First-principles data

## NiAsO3 (No. 14), temperature: 100
Boltzmann equation in r2SCAN+U results
remark: without scattering by spins
r2SCAN+U BTE lattice thermal conductivity κ_lat at 100 K, averaged over x, y and z: 1.83 W m⁻¹ K⁻¹
minimum over directions of the lattice thermal conductivity κ_l at 100 K from Boltzmann transport using r2SCAN with a Hubbard U correction: 1.21 W m⁻¹ K⁻¹
ratio of maximum to minimum directional lattice thermal conductivity at 100 K from the Boltzmann transport equation with r2SCAN+U: 2.11